Simulation summary

According to r²SCAN, Al₅In₂P₃Sb₄ [Cm, monoclinic] has a lattice parameter along the a axis of 7.332 Å, a unit-cell parameter b of 4.233 Å and a lattice constant c of 24.43 Å. According to GGA-PBEsol, Al₅Cu₂NiCoRu [Amm2, orthorhombic] has a bulk modulus K of 169 GPa. According to GGA-PBEsol, the (100) surface of CuSn4 [P4/nbm] (6.3 Å film) has a work function φ of 4.07 eV. According to LDA, Ta substituting for Sn in SnTi₃ [Pm3̄m, cubic] (substituted fraction x = 1/8) (remark: doubtful: it includes the strain energy of another functional's geometry) has an energy of substitution of 1.20 eV. According to r²SCAN, ZnCu₃Mg₂ [P6₃/mmc, hexagonal] has an electronic density of states near the Fermi level (within about 0.4 eV) of 0.330 states/eV per atom. At the HSE level, chalcopyrite In₀.₅Ga₀.₅As(110) (t_film = 6.2 Å) shows a CBM depth below vacuum of 4.38 eV. At the HSE level, a neutral C vacancy (site 4 of 4) in GeSi₃C₃Sn [C2, monoclinic] (32-atom simulation cell) shows a calculated largest gap near EF of 0.454 eV and a calculated HOMO-LUMO gap of 0.454 eV. At the SevenNet-l3i5 (machine-learned potential) level, N substituting for O (site 1 of 3) in K₂S₂O₅ [P2₁/m, monoclinic] (substituted fraction x = 1/20) shows an energy of substitution of 3.86 eV. According to GGA-PBEsol, a neutral Nb vacancy (next to 5 Cu and 4 Nb) in CuNb₃ [P4/nmm, tetragonal] (32-atom simulation cell) has an electronic density of states near the Fermi level (within about 0.4 eV) of 0.948 states/eV per atom. At the r²SCAN level, RuMnCrAs(110) [F4̄3m, cubic] (t_film = 8.3 Å) shows a magnetization M of 2.00 μB per atom. At the HSE12s level, TiSiC₂(100) [P4̄m2, tetragonal] (t_film = 7.9 Å) shows a CBM depth below vacuum of 3.67 eV. At the MACE-MPA-0 (machine-learned potential) level, Ni₂Co₃ [R3̄m, rhombohedral] shows an enthalpy of formation of 0.01 eV per atom. At the vdW-DF-C09 level, Au2Ag7Ga2 [C2/m] shows an electronic density of states near the Fermi level (within about 0.4 eV) of 0.268 states/eV per atom. At the HSE level, Li substituting for Zn (site 1 of 2) in Zn₄CdMgO₆ [P3, trigonal] (substituted fraction x = 1/12) (remark: doubtful: it includes the strain energy of another functional's geometry) shows an energy of substitution of 1.88 eV. According to r²SCAN, Rh₂HfLa(110) [P4/mmm, tetragonal] (t_film = 6.9 Å) has an electronic density of states near the Fermi level (within about 0.2 eV) of 0.689 states/eV per atom. At the r²SCAN level, HfZr2Ru3Co3Al3 [Imm2] shows an enthalpy of formation of -0.65 eV per atom.